Crystal	Symmetry	Case	Functional	Remark	Result
As2TeSe2	C2/m	hole transport	r2SCAN + SOC	The undoped crystal's own electrons and holes change the coefficient by 10 μV/K or more up to 10¹⁸ per cm³ at 600 K and up to 10¹⁹ at 900 K, and the second set's often at heavier doping and lower temperature too. Those values, of which some even have their sign reversed, hang on the gap, and on giving electrons and holes the same relaxation time. r2SCAN usually makes a gap too narrow. HSE06 gives these bands a gap of 0.91 eV	Seebeck coefficient S at T = 600 K and doping concentration 1e+18 cm⁻³ 596 μV/K; Seebeck coefficient S at T = 600 K and doping concentration 1e+19 cm⁻³ 454 μV/K; Seebeck coefficient S at T = 600 K and doping concentration 1e+20 cm⁻³ 269 μV/K; Seebeck coefficient S at T = 600 K and doping concentration 1e+21 cm⁻³ 119 μV/K
MoO3	R3c	free carriers (electrons)	HSE06 + SOC	-	Seebeck coefficient S at T = 600 K and doping concentration 1e+18 cm⁻³ -750 μV/K; Seebeck coefficient S at T = 600 K and doping concentration 1e+19 cm⁻³ -552 μV/K; Seebeck coefficient S at T = 600 K and doping concentration 1e+20 cm⁻³ -355 μV/K; Seebeck coefficient S at T = 600 K and doping concentration 1e+21 cm⁻³ -173 μV/K
Pd3CaO4	Pm-3n	hole transport	r2SCAN + SOC	The undoped crystal's own electrons and holes change the coefficient by 10 μV/K or more up to 10²⁰ per cm³ at 300 K, up to 10²¹ at 600 K and up to 10²¹ at 900 K, and the second set's often at heavier doping and lower temperature too. Those values, of which some even have their sign reversed, hang on the overlap, and on giving electrons and holes the same relaxation time. r2SCAN can close a real gap	Seebeck coefficient S at T = 600 K and doping concentration 1e+18 cm⁻³ 19 μV/K; Seebeck coefficient S at T = 600 K and doping concentration 1e+19 cm⁻³ 21 μV/K; Seebeck coefficient S at T = 600 K and doping concentration 1e+20 cm⁻³ 32 μV/K; Seebeck coefficient S at T = 600 K and doping concentration 1e+21 cm⁻³ 92 μV/K
CaO2	C2/c	hole transport	r2SCAN + SOC	-	Seebeck coefficient S at T = 600 K and doping concentration 1e+18 cm⁻³ 826 μV/K; Seebeck coefficient S at T = 600 K and doping concentration 1e+19 cm⁻³ 628 μV/K; Seebeck coefficient S at T = 600 K and doping concentration 1e+20 cm⁻³ 430 μV/K; Seebeck coefficient S at T = 600 K and doping concentration 1e+21 cm⁻³ 235 μV/K
Ag2CdSiTe4	I-42m	electrons	r2SCAN + SOC	The undoped crystal's own electrons and holes change the coefficient by 10 μV/K or more up to 10¹⁸ per cm³ at 900 K, and the second set's often at heavier doping and lower temperature too. Those values hang on the gap, and on giving electrons and holes the same relaxation time. r2SCAN usually makes a gap too narrow. HSE06 gives these bands a gap of 0.90 eV	Seebeck coefficient S at T = 600 K and doping concentration 1e+18 cm⁻³ -320 μV/K; Seebeck coefficient S at T = 600 K and doping concentration 1e+19 cm⁻³ -175 μV/K; Seebeck coefficient S at T = 600 K and doping concentration 1e+20 cm⁻³ -112 μV/K
rock-salt InN	Fm-3m	electrons	HSE06 + SOC	-	Seebeck coefficient S at T = 600 K and doping concentration 1e+18 cm⁻³ -297 μV/K; Seebeck coefficient S at T = 600 K and doping concentration 1e+19 cm⁻³ -125 μV/K
Ti2Y2O7	C2/m	hole transport	r2SCAN + SOC	-	Seebeck coefficient S at T = 600 K and doping concentration 1e+18 cm⁻³ 763 μV/K; Seebeck coefficient S at T = 600 K and doping concentration 1e+19 cm⁻³ 565 μV/K; Seebeck coefficient S at T = 600 K and doping concentration 1e+20 cm⁻³ 370 μV/K; Seebeck coefficient S at T = 600 K and doping concentration 1e+21 cm⁻³ 192 μV/K
Sn2AgYSe4	P2/m	hole transport	r2SCAN + SOC	The undoped crystal's own electrons and holes change the coefficient by 10 μV/K or more up to 10¹⁸ per cm³ at 600 K and up to 10¹⁹ at 900 K, and the second set's often at heavier doping and lower temperature too. Those values hang on the gap, and on giving electrons and holes the same relaxation time. r2SCAN usually makes a gap too narrow. HSE06 gives these bands a gap of 0.90 eV	Seebeck coefficient S at T = 600 K and doping concentration 1e+18 cm⁻³ 598 μV/K; Seebeck coefficient S at T = 600 K and doping concentration 1e+19 cm⁻³ 435 μV/K; Seebeck coefficient S at T = 600 K and doping concentration 1e+20 cm⁻³ 243 μV/K; Seebeck coefficient S at T = 600 K and doping concentration 1e+21 cm⁻³ 82 μV/K
PbCsBr3	P4/mbm	free carriers (electrons)	HSE06 + SOC	-	Seebeck coefficient S at T = 600 K and doping concentration 1e+18 cm⁻³ -387 μV/K; Seebeck coefficient S at T = 600 K and doping concentration 1e+19 cm⁻³ -201 μV/K; Seebeck coefficient S at T = 600 K and doping concentration 1e+20 cm⁻³ -74 μV/K
SnBi12O20	I23	hole transport	HSE06 + SOC	-	Seebeck coefficient S at T = 600 K and doping concentration 1e+18 cm⁻³ 703 μV/K; Seebeck coefficient S at T = 600 K and doping concentration 1e+19 cm⁻³ 505 μV/K; Seebeck coefficient S at T = 600 K and doping concentration 1e+20 cm⁻³ 310 μV/K; Seebeck coefficient S at T = 600 K and doping concentration 1e+21 cm⁻³ 141 μV/K
SnHgS	Cmcm	hole transport	r2SCAN + SOC	The undoped crystal's own electrons and holes change the coefficient by 10 μV/K or more up to 10²⁰ per cm³ at 300 K, up to 10²⁰ at 600 K and up to 10²⁰ at 900 K, and the second set's often at heavier doping and lower temperature too. Those values, of which some even have their sign reversed, hang on the overlap, and on giving electrons and holes the same relaxation time. r2SCAN can close a real gap. HSE06 gives these bands no gap	Seebeck coefficient S at T = 600 K and doping concentration 1e+18 cm⁻³ -15 μV/K; Seebeck coefficient S at T = 600 K and doping concentration 1e+19 cm⁻³ -14 μV/K; Seebeck coefficient S at T = 600 K and doping concentration 1e+20 cm⁻³ -3 μV/K; Seebeck coefficient S at T = 600 K and doping concentration 1e+21 cm⁻³ 33 μV/K
Mg5BaSi3	Cmcm	hole transport	r2SCAN + SOC	The undoped crystal's own electrons and holes change the coefficient by 10 μV/K or more up to 10¹⁹ per cm³ at 300 K, up to 10²⁰ at 600 K and up to 10²⁰ at 900 K, and the second set's often at heavier doping and lower temperature too. Those values, of which some even have their sign reversed, hang on the overlap, and on giving electrons and holes the same relaxation time. r2SCAN can close a real gap. HSE06 gives these bands a gap of 0.07 eV	Seebeck coefficient S at T = 600 K and doping concentration 1e+18 cm⁻³ -1 μV/K; Seebeck coefficient S at T = 600 K and doping concentration 1e+19 cm⁻³ 13 μV/K; Seebeck coefficient S at T = 600 K and doping concentration 1e+20 cm⁻³ 104 μV/K; Seebeck coefficient S at T = 600 K and doping concentration 1e+21 cm⁻³ 62 μV/K